DFT results

Ba4SrGaAl5 in #187, neutral vacant Ga site, 44-atom simulation cell; r2SCAN+SOC; density of states within about 0.4 eV of the Fermi level: 0.560 states/eV per atom
WMoGe2Si2 in Amm2, Zr substituting for W, 1 in 6; DFT-HSE06; density of states within about 0.4 eV of the Fermi level: 0.183 states/eV per atom
CuGePSe in #160, neutral Se on the Cu site, 28-atom simulation cell; DFT-HSE06; density of states within about 0.4 eV of the Fermi level: 0.234 states/eV per atom
FeNi14Si in #123, neutral vacant Ni site (site 1 of 5), 32-atom simulation cell; DFT-PBEsol; density of states within about 0.4 eV of the Fermi level: 1.239 states/eV per atom; spin polarisation near the Fermi level: -43.05 %; net spin moment of the cell: 17.7 μB; largest spin moment on one atom: 2.680 μB
Ca2Zn7Ga in #115; MGGAC; density of states within about 0.4 eV of the Fermi level: 0.407 states/eV per atom
SrMg3Cu8 in #156; DFT-r2SCAN; density of states within about 0.4 eV of the Fermi level: 0.336 states/eV per atom
Hf3STe5 in P3m1, Se substituting for Te (site 5 of 5), 1 in 20; r2SCAN+D3(BJ); density of states within about 0.4 eV of the Fermi level: 0.180 states/eV per atom
Ga3NAsSb in #8; PBEsol+D3; density of states within about 0.4 eV of the Fermi level: 0.116 states/eV per atom
SrCa3Zn in Cm, neutral Zn-on-Sr antisite (12-fold site), 30-atom cell; DFT-r2SCAN; density of states within about 0.4 eV of the Fermi level: 0.990 states/eV per atom
Y8As4PSe3 in R-3m; DFT-PBEsol; density of states within about 0.4 eV of the Fermi level: 0.286 states/eV per atom
MnFePt4Ga2 in P4/mmm, Os substituting for Fe, 1 in 4; DFT-r2SCAN (remark: doubtful); density of states within about 0.4 eV of the Fermi level: 0.388 states/eV per atom; net spin moment of the cell: 30.19 μB
6R-tantalum disulfide, Ta-site Cr (site 1 of 2), 1 of 8 replaced; DFT-HSE06; density of states within about 0.4 eV of the Fermi level: 0.257 states/eV per atom; spin polarisation near the Fermi level: -10.43 %; net spin moment of the cell: 4.22 μB; largest spin moment on one atom: 2.816 μB
V2AlC MAX phase in P63/mmc, S substituting for C, 1 in 8; r2SCAN+D3(BJ); density of states within about 0.4 eV of the Fermi level: 0.565 states/eV per atom
RhPd6Ni in P4/mmm, Cu substituting for Rh, 1 in 4; DFT-PBEsol; density of states within about 0.4 eV of the Fermi level: 1.582 states/eV per atom; spin polarisation near the Fermi level: -23.32 %; net spin moment of the cell: 11.54 μB; largest spin moment on one atom: 0.918 μB
CaPdZn2Ge in #5; DFT-r2SCAN; density of states within about 0.4 eV of the Fermi level: 0.438 states/eV per atom
EuAuAs in #194, As-site Si, 1 of 8 replaced; DFT-PBEsol; density of states within about 0.4 eV of the Fermi level: 2.552 states/eV per atom; spin polarisation near the Fermi level: 96.48 %; net spin moment of the cell: 55.03 μB; largest spin moment on one atom: 6.796 μB